[r2SCAN] Cu3Au-type Mn₃Ge, dilute Hf dopant (remark: it replaces Mn): solution energy E_sol at solute saturation = 1.32 eV, volume difference relative to the pure host = 12.3 Å³ per solute atom, impurity moment μ_imp = 0.3 μ_B
[r2SCAN] TiSi (#63), dilute Mg dopant (remark: it replaces Ti): solution energy E_sol at solute saturation = 1.02 eV, volume difference relative to the pure host = 4.7 Å³ per solute atom
[r2SCAN] Dy₅Ge₃C (#193), dilute O-for-C substitution (remark: Another defect let the crystal relax to a form that is 6 meV per atom lower, so the crystal may be unstable, though in a metal so small a gain may come from the sampling of k-points): solution energy E_sol at solute saturation = -0.40 eV, volume difference relative to the pure host = -8.8 Å³ per solute atom
[r2SCAN] rocksalt ZrN, dilute Zn dopant (remark: it replaces Zr): solution energy E_sol at solute saturation = 1.01 eV, volume difference relative to the pure host = -2.5 Å³ per solute atom